Computed values

crystal	symmetry	system	theory	remark	result
Ga5InSb6	P3m1	-	r2SCAN0	-	computed band gap 1.3 eV
hexagonal CuAl5Ag	P-6m2, #187	-	DFT-PBE	-	electronic density of states near the Fermi level (within about 0.4 eV) 0.329 states/eV per atom
hexagonal V4HfC3	P63/mmc, #194	under uniaxial strain of -1% in the [0001] direction	optB88-vdW	-	electronic density of states near the Fermi level (within about 0.4 eV) 0.717 states/eV per atom
Al3GaSe6	R3	-	DFT-PBEsol	-	E_f -0.7 eV atom⁻¹
trigonal TaHfVTe6	P3m1, #156	-	PBE+D3(BJ)	-	volume per atom 26 Å³/atom
Ti5B2Si	I4/mcm	-	PET-OMAD-S (machine-learned potential)	-	volume per atom 13 Å³/atom
monoclinic PtZrS4	P2/m, #10	under uniaxial strain of +1% in the [001] direction	MACE-MPA-0+D3(BJ) (machine-learned potential)	-	volume per atom 20 Å³/atom
PtSTe	P3m1	-	DFT (LDA)	-	volume per atom 20 Å³/atom
hcp Pd	P63/mmc	-	DFT (r2SCAN)	-	electronic density of states near the Fermi level (within about 0.2 eV) 2.321 states/eV per atom; average v_F 2.473 10⁵ m/s
monoclinic Ta3Ge4Si2	C2, #5	sheared by +2.25% between the [010] and [001] axes	DFT (r2SCAN)	-	electronic density of states near the Fermi level (within about 0.2 eV) 0.360 states/eV per atom; energy relative to the unstrained structure 3.068 meV/atom; shearing stress (τ) 2.849 GPa
rhombohedral AlBN2	R3m, #160	(0001)-plane biaxial strain: +1%, cell clamped out of plane	GW (G0W0 from PBE)	-	computed minimum vertical band gap 5.522 eV
Ba2ZnSeO6	Fm-3m	-	MACE-MPA-0 (machine-learned potential)	without LO-TO splitting	highest optical phonon frequency at Γ 559 cm^-1
rhombohedral TiBiO3	R3m, #160	2.5 GPa	PET-OMat-S (machine-learned potential)	-	volume per atom 13 Å³/atom
monoclinic Au3NaS2	C2/m, #12	-	DFT (r2SCAN)	-	mean distance d_avg of the 9 nearest atoms from the Na site 3.121 Å
Pb2HfSnO6	P4/mmm	-	TPSS	-	computed band gap 2.5 eV
hexagonal AsTe	P63/mmc, #194	starting from the wurtzite structure	DFT-PBEsol	-	average v_F 5.853 10⁵ m/s; energy relative to the rock-salt phase 219.6 meV/atom